When Al2Ag2SeS3 (C2) is calculated with r2SCAN, the one-dimensional rms displacement of Ag atoms at 0 K is 0.055 Å, the one-dimensional rms displacement of Al atoms at 0 K is 0.053 Å, the one-dimensional rms displacement of Se atoms at 0 K is 0.045 Å and the one-dimensional rms displacement of S atoms at 0 K is 0.053 Å.
When CePdBi (F-43m) is calculated with r²SCAN+rVV10, the one-dimensional rms displacement of Ce atoms at 0 K is 0.034 Å, the one-dimensional rms displacement of Pd atoms at 0 K is 0.043 Å and the one-dimensional rms displacement of Bi atoms at 0 K is 0.032 Å.
When Pd3Mn2O8 (C2/m) is calculated with r²SCAN+U, the one-dimensional rms displacement of Mn atoms at 0 K is 0.044 Å, the one-dimensional rms displacement of Pd atoms at 0 K is 0.030 Å and the one-dimensional rms displacement of O atoms at 0 K is 0.054 Å.
We ran r2SCAN on post-perovskite calcium ruthenium trioxide and found that its one-dimensional rms displacement of Ca atoms at 0 K is 0.046 Å, its one-dimensional rms displacement of Ru atoms at 0 K is 0.029 Å and its one-dimensional rms displacement of O atoms at 0 K is 0.053 Å.
We ran r2SCAN on GaCr3TiSe8 (R3m) and found that its one-dimensional rms displacement of Ga atoms at 0 K is 0.042 Å, its one-dimensional rms displacement of Cr atoms at 0 K is 0.043 Å, its one-dimensional rms displacement of Ti atoms at 0 K is 0.045 Å and its one-dimensional rms displacement of Se atoms at 0 K is 0.041 Å.
We ran r²SCAN+U on MnCuAg2O4 (P2/m) and found that its one-dimensional rms displacement of Ag atoms at 0 K is 0.041 Å, its one-dimensional rms displacement of Cu atoms at 0 K is 0.040 Å, its one-dimensional rms displacement of Mn atoms at 0 K is 0.036 Å and its one-dimensional rms displacement of O atoms at 0 K is 0.054 Å.
We ran r²SCAN+U on MnCs2F5 (P4/mmm) and found that its one-dimensional rms displacement of Cs atoms at 0 K is 0.050 Å, its one-dimensional rms displacement of Mn atoms at 0 K is 0.044 Å and its one-dimensional rms displacement of F atoms at 0 K is 0.071 Å.
When Sr2ZnPN (P21/m) is calculated with r2SCAN, the one-dimensional rms displacement of Sr atoms at 0 K is 0.042 Å, the one-dimensional rms displacement of Zn atoms at 0 K is 0.044 Å, the one-dimensional rms displacement of P atoms at 0 K is 0.054 Å and the one-dimensional rms displacement of N atoms at 0 K is 0.061 Å.
We ran r2SCAN on CrSbTe (P213) and found that its one-dimensional rms displacement of Cr atoms at 0 K is 0.043 Å, its one-dimensional rms displacement of Sb atoms at 0 K is 0.037 Å and its one-dimensional rms displacement of Te atoms at 0 K is 0.036 Å.
When Ca2SrN2 (P-3m1) is calculated with r2SCAN, the one-dimensional rms displacement of Sr atoms at 0 K is 0.049 Å, the one-dimensional rms displacement of Ca atoms at 0 K is 0.050 Å and the one-dimensional rms displacement of N atoms at 0 K is 0.066 Å.
We ran r2SCAN on AlInCu2S4 (I-4) and found that its one-dimensional rms displacement of Cu atoms at 0 K is 0.054 Å, its one-dimensional rms displacement of In atoms at 0 K is 0.041 Å, its one-dimensional rms displacement of Al atoms at 0 K is 0.051 Å and its one-dimensional rms displacement of S atoms at 0 K is 0.050 Å.
We ran r2SCAN on tetragonal perovskite SnTiO3 (P4mm) and found that its one-dimensional rms displacement of Ti atoms at 0 K is 0.039 Å, its one-dimensional rms displacement of Sn atoms at 0 K is 0.042 Å and its one-dimensional rms displacement of O atoms at 0 K is 0.063 Å.